Simulation summary

Compound & Case & Theory & Distance between W and its nearest neighbor S in the +3 charge state [angstrom] & Distance between W and its nearest neighbor S in the +1 charge state [angstrom] \\
\hline
wurtzite CdS & W interstitial & DD-RSH-CAM & 2.56 & 2.33 \\